Calculated properties

crystal; symmetry; case; theory; remark; net moment [μB per atom]; lab value
Co3Al; Fm-3m; -; OFR2; -; 1.1; -
Cs2IrClBr5; I4mm, #107; -; OFR2; -; 0.1; -
cubic Ni4N; -; -2.4% biaxial strain in the (001) plane; hybrid DFT (HSE06); doubtful: the cells may be in different spin or electronic states, so their differences needn't come from the stated change; 0.4; -
hexagonal Mn3Ge; P63/mmc, #194; -0.75% uniaxial strain along [0001]; LDA (VWN); -; 1.6; unstrained Mn3Ge (D0_22, I4/mmm): saturation moment per atom = 0.23 μB (298 K, composition Mn3.4Ge)